Computed values

a NbMo5(010) slab (space group C2/m) (slab thickness = 6.7 Å) was studied in PET-OMAD-S (machine-learned potential), where its surface energy equals 2.97 J/m2.